{"compound": "non-crystalline In-Zn oxide of metal composition In:Zn = 1:3", "system": "Zn atom (bonded to 4 O; to 5 O without the defect; 2.70 Å from the defect) at an O vacancy holding two H (charge +2; as one H on metal and a hydroxyl; the missing O was bonded to 1 In and 3 Zn; nearest metals Zn at 1.9 Å, Zn at 1.9 Å, In at 2.4 Å, Zn at 2.5 Å and Zn at 3.0 Å)", "method": "LAK on r2SCAN geometries", "remark": "such values missed their lab check; a learned potential made the glass", "⁶⁷Zn quadrupole coupling constant (C_Q) [MHz]": 21.0}
{"compound": "reduced-density amorphous InGaZnO4 (ρ = 4.75 g cm⁻³)", "system": "Zn atom (bonded to 4 O; 3.47 Å from the defect) at an O vacancy holding two H (charge 0; as two H on metals; the missing O was bonded to 2 In, 1 Ga and 1 Zn; nearest metals Zn at 2.0 Å, Ga at 2.4 Å, In at 2.5 Å, In at 2.5 Å and Ga at 3.3 Å)", "method": "LAK on r2SCAN geometries", "remark": "such values missed their lab check; a learned potential made the glass", "⁶⁷Zn quadrupole coupling constant (C_Q) [MHz]": -18.3}
{"compound": "amorphous mixed oxide of indium, gallium and zinc in the atomic proportions 1:1:2", "system": "Zn atom (bonded to 4 O; 2.48 Å from the defect) at interstitial H (charge -1; as a hydroxyl; nearest metals Zn at 2.5 Å, Zn at 2.6 Å, Ga at 2.9 Å, In at 3.4 Å and Ga at 3.5 Å)", "method": "LAK on r2SCAN geometries", "remark": "such values missed their lab check; a learned potential made the glass; metals trap two of the electrons, and in HSE06 such forms are almost never as stable as charge +1", "⁶⁷Zn quadrupole coupling constant (C_Q) [MHz]": 23.7}
{"compound": "non-crystalline In-Zn oxide of metal composition In:Zn = 1:5", "system": "Zn atom (bonded to 4 O; 2.61 Å from the defect) at interstitial H (charge -1; as H on metal; nearest metals Zn at 1.7 Å, Zn at 1.9 Å, Zn at 2.3 Å, Zn at 2.6 Å and Zn at 3.1 Å)", "method": "r2SCAN", "remark": "such values missed their lab check; a learned potential made the glass; usually not the lowest form at this charge", "⁶⁷Zn quadrupole coupling constant (C_Q) [MHz]": -25.1, "quadrupole asymmetry parameter η": 0.37}
{"compound": "amorphous mixed oxide of indium, gallium and zinc in the atomic proportions 1:1:4", "system": "Zn atom (bonded to 5 O at 1.95 to 2.38 Å), melt-quench model no. 3, without defects", "method": "r2SCAN", "remark": "such values missed their lab check; a learned potential made the glass", "⁶⁷Zn quadrupole coupling constant (C_Q) [MHz]": 22.3, "quadrupole asymmetry parameter η": 0.71}
{"compound": "amorphous mixed oxide of indium, gallium and zinc in the atomic proportions 1:3:6", "system": "Zn atom (bonded to 4 O; 3.76 Å from the defect) (the higher in coupling of 2 such) at an O vacancy (charge 0; the missing O was bonded to 1 In, 1 Ga and 2 Zn; nearest metals Ga at 1.7 Å, Zn at 1.7 Å, Zn at 1.9 Å, In at 2.8 Å and Ga at 3.5 Å)", "method": "r2SCAN", "remark": "such values missed their lab check; a learned potential made the glass", "⁶⁷Zn quadrupole coupling constant (C_Q) [MHz]": 18.0, "quadrupole asymmetry parameter η": 0.72}
{"compound": "non-crystalline Ga-Zn oxide of metal composition Ga:Zn = 1:2", "system": "Zn atom (bonded to 4 O; 3.41 Å from the defect) at an O vacancy (charge +2; the missing O was bonded to 4 Zn; nearest metals Zn at 2.1 Å, Zn at 2.4 Å, Zn at 2.5 Å, Zn at 2.9 Å and Ga at 3.0 Å)", "method": "r2SCAN", "remark": "such values missed their lab check; a learned potential made the glass; includes a lasting rearrangement of the glass", "⁶⁷Zn quadrupole coupling constant (C_Q) [MHz]": 18.2, "quadrupole asymmetry parameter η": 0.76}
{"compound": "amorphous In-Ga-Zn oxide (In:Ga:Zn = 1:2:1)", "system": "Zn atom (bonded to 4 O; 3.59 Å from the defect) at an O vacancy (charge 0; the missing O was bonded to 3 Ga; nearest metals Ga at 1.6 Å, Ga at 1.6 Å, Ga at 2.4 Å, Ga at 3.2 Å and Zn at 3.4 Å)", "method": "r2SCAN", "remark": "such values missed their lab check; a learned potential made the glass", "⁶⁷Zn quadrupole coupling constant (C_Q) [MHz]": 11.9, "quadrupole asymmetry parameter η": 0.59}
{"compound": "amorphous In-Ga-Zn oxide (In:Ga:Zn = 2:1:1)", "system": "Zn atom (neighbours O at 1.95, 1.99, 2.03 and 2.46 Å; H at 1.70 Å; nearest metal Zn at 2.92 Å; 1.7 Å from the defect) at an O vacancy holding one H (charge +1; as H on metal; the missing O was bonded to 1 In, 1 Ga and 2 Zn; nearest metals In at 1.9 Å, Zn at 2.0 Å, Zn at 2.1 Å, Ga at 2.2 Å and Ga at 3.6 Å)", "method": "r2SCAN", "remark": "such values missed their lab check; a learned potential made the glass", "⁶⁷Zn quadrupole coupling constant (C_Q) [MHz]": -22.9, "quadrupole asymmetry parameter η": 0.76}
{"compound": "amorphous mixed oxide of indium, gallium and zinc in the atomic proportions 5:1:6", "system": "Zn atom (bonded to 4 O; 3.87 Å from the defect) at an O vacancy holding one H (charge +1; as H on metal; the missing O was bonded to 2 In and 2 Zn; nearest metals Zn at 2.2 Å, In at 2.2 Å, Zn at 2.6 Å, Zn at 2.6 Å and In at 2.7 Å)", "method": "HSE06 on r2SCAN geometries", "remark": "such values missed their lab check; a learned potential made the glass", "⁶⁷Zn quadrupole coupling constant (C_Q) [MHz]": -12.9}
{"compound": "amorphous mixed oxide of indium, gallium and zinc in the atomic proportions 1:3:2", "system": "Zn atom (bonded to 4 O; 3.87 Å from the defect) at an O vacancy holding one H (charge +1; as H on metal; the missing O was bonded to 1 In and 2 Ga; nearest metals Ga at 1.9 Å, Ga at 1.9 Å, In at 2.7 Å, Zn at 3.4 Å and In at 3.5 Å)", "method": "r2SCAN", "remark": "such values missed their lab check; a learned potential made the glass", "⁶⁷Zn quadrupole coupling constant (C_Q) [MHz]": -28.1, "quadrupole asymmetry parameter η": 0.36}